The band of the bend of SiH bonded to three Si (2 modes per cell) at the reacting site after the step SiH3* → SiH* + H2(g) (at two bonded surface atoms (Ge-SiH3 and Ge-H)) on otherwise hydrogen-covered silicon (110) face (A_cell = 1.3 nm²) was studied in r²SCAN+rVV10 (remark: the product may have lower forms), where its intensity-weighted band centre (harmonic) equals 631 cm-1 and its harmonic frequency with H replaced by D equals 469 cm-1.

Within rev-vdW-DF2, the band of the bend of OH bonded to Si (the highest in wavenumber of 3 such; one mode per cell) at the reacting site after the step O-SiH2I* + H2O → O-SiH2(OH)* + HI (earlier: SiH2I2 binds at O-H and loses I as HI) on α-cristobalite SiO2(101) surface with 4.9 single silanol groups per nm² (A_cell = 1.6 nm²) (remark: such values missed their lab check in r2SCAN+rVV10; the product may have lower forms) is found to have a harmonic frequency of 1107 cm-1.

Within r²SCAN+rVV10, the band of the antisymmetric deformation of CH3 bonded to Si (4 modes per cell) at the reacting site after the step N-H* + SiMe3Cl → N-SiMe2Cl* + CH4 on NH2/NH-terminated β-Si3N4(0001) (6.0 NH2 nm⁻², 6.0 NH nm⁻²) (A_cell = 1.5 nm²) (remark: such values missed their lab check in r2SCAN+rVV10; the product may have lower forms) is found to have an intensity-weighted band centre (harmonic) of 1444 cm-1 and a harmonic frequency with H replaced by D of 1042 cm-1.

The band of the antisymmetric Hf-O stretch of O bonded to two Hf (mixed with the skeletal bend at Hf bonded to seven O; one mode per cell) at the reacting site before the step (O)2HfCl2* + H2O → (O)2HfCl(OH)* + HCl (earlier: HfCl4 binds at O-H and loses Cl as HCl, then the grafted group loses Cl as HCl to another O-H) on (-111) facet of monoclinic HfO2 hydroxylated to 2.3 terminal and 2.3 bridging OH sites per nm² (A_cell = 1.3 nm²) was studied in rev-vdW-DF2 (remark: such values missed their lab check in r2SCAN+rVV10), where its harmonic frequency equals 746 cm-1.